{"compound": "Sr2ScNbO6", "space_group": "Amm2, #38", "system": "+1.5% (010) biaxial strain", "method": "MACE-MPA-0 (machine-learned potential)", "strain energy per atom [meV per atom]": 4.615, "mean in-plane stress σ_∥ (positive = tensile) [GPa]": 3.446}
{"compound": "HfZrNb2O8", "space_group": "Pmm2", "system": "+1.5% biaxial strain in the (001) plane", "method": "GGA-PBE", "strain energy per atom [meV per atom]": 8.004, "mean in-plane stress σ_∥ (positive = tensile) [GPa]": 7.826}
{"compound": "C", "system": "2D sheet, uniaxial ΔL/L_0 = -0.5% along the in-plane direction orthogonal to a shortest lattice vector", "method": "PW91", "remark": "doubtful: the k-mesh, or the interpolation on it, may be too coarse", "strain energy per atom [meV per atom]": 0.260, "σ_2D (uniaxial, tensile positive) [N/m]": -1.246}
{"compound": "SnSe2", "system": "sheet, +1.5% biaxial strain in its plane", "method": "GGA-PBEsol", "strain energy per atom [meV per atom]": 4.183, "average in-plane stress σ_2D (+ tensile, − compressive) [N/m]": 1.131}
{"compound": "FePSe3", "space_group": "R-3, #148", "system": "-2.4% (0001) biaxial strain", "method": "PBE+D3(BJ)", "remark": "doubtful", "strain energy per atom [meV per atom]": 9.724, "mean in-plane stress σ_∥ (positive = tensile) [GPa]": -3.884, "DOS within ~0.2 eV of E_F [states/eV per atom]": 0.391}
{"compound": "CoCr2O4", "space_group": "F-43m, #216", "system": "-1.5% (111) biaxial strain", "method": "rigid-ion Morse (force field)", "strain energy per atom [meV per atom]": 5.058, "mean in-plane stress σ_∥ (positive = tensile) [GPa]": -5.242}
{"compound": "Ge5SiN8", "space_group": "F-43m", "system": "+3% uniaxial strain along [111]", "method": "PET-OMat-S (machine-learned potential)", "strain energy per atom [meV per atom]": 13.63, "tension-positive uniaxial stress [GPa]": 14.53}
{"compound": "ordered AlP0.75As0.25", "space_group": "R3m, #160", "system": "under uniaxial strain of -3% in the [1-100] direction", "method": "GFN1-xTB (tight binding)", "strain energy per atom [meV per atom]": 5.836, "tension-positive uniaxial stress [GPa]": -2.864}
{"compound": "zinc-blende InSb", "space_group": "F-43m", "system": "-1% biaxial strain in the (111) plane", "method": "GGA-PBE", "strain energy per atom [meV per atom]": 1.797, "mean in-plane stress σ_∥ (positive = tensile) [GPa]": -0.816}
{"compound": "B1 ZnO", "system": "+2% equibiaxial strain in (111), other strain components zero", "method": "rigid-ion Morse (force field)", "strain energy per atom [meV per atom]": 9.858, "mean in-plane stress σ_∥ (positive = tensile) [GPa]": 8.287}
{"compound": "In4PAs2Sb", "space_group": "R3m, #160", "system": "+1% (0001) biaxial strain", "method": "GFN1-xTB (tight binding)", "strain energy per atom [meV per atom]": 1.395, "mean in-plane stress σ_∥ (positive = tensile) [GPa]": 0.782}
{"compound": "ordered WSe1.5S0.5", "system": "2D sheet, uniaxial strain of +3% parallel to the shortest primitive vector", "method": "PET-OMat-S (machine-learned potential)", "strain energy per atom [meV per atom]": 8.926, "σ_2D (uniaxial, tensile positive) [N/m]": 2.966}